Simulation summary

When the reaction Ru(tmm)(CO)3 → Ru(tmm)(CO)2* + CO* (Ru(tmm)(CO)3 = tricarbonyl(trimethylenemethane)ruthenium) at a full inhibitor layer of butanal (bound by butanal → C4H7O* + ½ H2; 5.6 per nm²) on bare TiN(100) (1.78 nm² cell) is calculated with optB88-vdW//r²SCAN+rVV10 (remark: not checked against measurements; the inhibitors move aside, over an unknown barrier), the reaction energy to the adsorbed products, relative to the separated reactants is 0.70 eV.

We ran optB88-vdW//rev-vdW-DF2 on the I-transfer step from adsorbed CH3CH2I to the Mo(110) surface, CH3CH2I* → C2H5* + I* (remark: not checked against measurements) and found that its ΔE_rxn (species adsorbed separately) is -1.96 eV.

When the reaction HfCpCl3 → Hf(C5H5)Cl2* + Cl* (HfCpCl3 = trichloro(cyclopentadienyl)hafnium) at a full inhibitor layer of acetylacetone (enol) (bound by Hacac → C5H7O2* + ½ H2; 2.7 per nm²) on clean W(110) surface (1.48 nm² cell) is calculated with r²SCAN+rVV10 (remark: not checked against measurements), the reaction energy to the adsorbed products, relative to the separated reactants is 1.02 eV.

We ran ωB97M-V//r²SCAN+rVV10 on the reaction Si-H* + SiH3(NSi2H6) → Si-NSi2H6* + SiH4 on H-passivated Si(100)-2×1 with each dimer atom bonded to one H (1.18 nm² cell) (remark: not checked against measurements) and found that its reaction energy to the adsorbed products, relative to the separated reactants is -0.47 eV, its reaction energy including product desorption, relative to the separated reactants is -0.26 eV and its by-product desorption energy is 0.21 eV.